Simulation summary

ordered WSe1.5Te0.5 (space group Imm2), biaxial ε_∥ = -2.4%, (010) plane; PET-OMat-S+D3(BJ) (machine-learned potential); V/N 20.5 Å³ per atom
Ta5W2C7 (space group R-3m), +2.25% biaxial strain in the (0001) plane; GGA-PBE; V/N 11.3 Å³ per atom